First-principles data

FrNiCoF<sub>6</sub> (space group No. 74) | r2SCAN+U | Ni 3d orbital occupancy per atom: 8.1 | centroid of the occupied Ni 3d PDOS (E<sub>VBM</sub> = 0): -1.84 eV | Co 3d orbital occupancy per atom: 6.6 | centroid of the occupied Co 3d PDOS (E<sub>VBM</sub> = 0): -5.41 eV | F 2p orbital occupancy per atom: 5.7 | centroid of the occupied F 2p PDOS (E<sub>VBM</sub> = 0): -3.36 eV
InZrF<sub>5</sub> (space group No. 14) | DFT-r2SCAN | mean atomic volume: 15.2 Å³ per atom